At the r2SCAN+rVV10 level, melt-quenched amorphous Ge40Te43S17 (at.%) (remark: a learned potential made the glass) shows a constant-volume specific heat (harmonic approximation, 100 K) of 0.199 J g⁻¹ K⁻¹, a constant-volume specific heat (harmonic approximation, 150 K) of 0.234 J g⁻¹ K⁻¹, a constant-volume specific heat (harmonic approximation, 200 K) of 0.251 J g⁻¹ K⁻¹, a constant-volume specific heat (harmonic approximation, 250 K) of 0.260 J g⁻¹ K⁻¹, a constant-volume specific heat (harmonic approximation, 300 K) of 0.265 J g⁻¹ K⁻¹ and a constant-volume specific heat (harmonic approximation, 400 K) of 0.271 J g⁻¹ K⁻¹. At the r2SCAN+rVV10 level, melt-quenched amorphous C75H15Si10 (density 2.399 g/cm³) (remark: a learned potential made the glass) shows a constant-volume specific heat (harmonic approximation, 100 K) of 0.147 J g⁻¹ K⁻¹, a constant-volume specific heat (harmonic approximation, 150 K) of 0.302 J g⁻¹ K⁻¹, a constant-volume specific heat (harmonic approximation, 200 K) of 0.468 J g⁻¹ K⁻¹, a constant-volume specific heat (harmonic approximation, 250 K) of 0.633 J g⁻¹ K⁻¹, a constant-volume specific heat (harmonic approximation, 300 K) of 0.789 J g⁻¹ K⁻¹ and a constant-volume specific heat (harmonic approximation, 400 K) of 1.06 J g⁻¹ K⁻¹. According to r2SCAN+rVV10, melt-quenched amorphous Ge14As8Te78 (at.%) (remark: a learned potential made the glass) has a constant-volume specific heat (harmonic approximation, 100 K) of 0.176 J g⁻¹ K⁻¹, a constant-volume specific heat (harmonic approximation, 150 K) of 0.195 J g⁻¹ K⁻¹, a constant-volume specific heat (harmonic approximation, 200 K) of 0.203 J g⁻¹ K⁻¹, a constant-volume specific heat (harmonic approximation, 250 K) of 0.207 J g⁻¹ K⁻¹, a constant-volume specific heat (harmonic approximation, 300 K) of 0.210 J g⁻¹ K⁻¹ and a constant-volume specific heat (harmonic approximation, 400 K) of 0.212 J g⁻¹ K⁻¹. According to r2SCAN+rVV10, amorphous Si67C33 at 2.599 g/cm³ (remark: a learned potential made the glass) has a constant-volume specific heat (harmonic approximation, 500 K) of 0.935 J g⁻¹ K⁻¹ and a constant-volume specific heat (harmonic approximation, 600 K) of 0.978 J g⁻¹ K⁻¹. At the r2SCAN+rVV10 level, melt-quenched amorphous SiO0.781N0.813 (remark: a learned potential made the glass) shows a constant-volume specific heat (harmonic approximation, 500 K) of 0.962 J g⁻¹ K⁻¹ and a constant-volume specific heat (harmonic approximation, 600 K) of 1.03 J g⁻¹ K⁻¹. At the r2SCAN+rVV10 level, melt-quenched amorphous Ge38Sb22Te40 (at.%) (remark: a learned potential made the glass) shows a constant-volume specific heat (harmonic approximation, 500 K) of 0.234 J g⁻¹ K⁻¹ and a constant-volume specific heat (harmonic approximation, 600 K) of 0.235 J g⁻¹ K⁻¹. According to r2SCAN+rVV10, melt-quenched amorphous (Al2O3)0.204(HfO2)0.395(SiO2)0.331(Sc2O3)0.07 (remark: a learned potential made the glass) has a constant-volume specific heat (harmonic approximation, 100 K) of 0.163 J g⁻¹ K⁻¹, a constant-volume specific heat (harmonic approximation, 150 K) of 0.258 J g⁻¹ K⁻¹, a constant-volume specific heat (harmonic approximation, 200 K) of 0.337 J g⁻¹ K⁻¹, a constant-volume specific heat (harmonic approximation, 250 K) of 0.400 J g⁻¹ K⁻¹, a constant-volume specific heat (harmonic approximation, 300 K) of 0.449 J g⁻¹ K⁻¹ and a constant-volume specific heat (harmonic approximation, 400 K) of 0.517 J g⁻¹ K⁻¹. According to r2SCAN+rVV10, melt-quenched amorphous Ge22.22Sb22.22Se55.56 (at.%) (remark: a learned potential made the glass) has a constant-volume specific heat (harmonic approximation, 100 K) of 0.207 J g⁻¹ K⁻¹, a constant-volume specific heat (harmonic approximation, 150 K) of 0.243 J g⁻¹ K⁻¹, a constant-volume specific heat (harmonic approximation, 200 K) of 0.260 J g⁻¹ K⁻¹, a constant-volume specific heat (harmonic approximation, 250 K) of 0.269 J g⁻¹ K⁻¹, a constant-volume specific heat (harmonic approximation, 300 K) of 0.274 J g⁻¹ K⁻¹ and a constant-volume specific heat (harmonic approximation, 400 K) of 0.279 J g⁻¹ K⁻¹.